Computed values

At the LDA level, trigonal Ga3InTe4 (P3m1) (under biaxial strain of +3% in the (0001) plane) (remark: doubtful) shows a density of states within about 0.2 eV of the Fermi level of 0.029 states/eV per atom.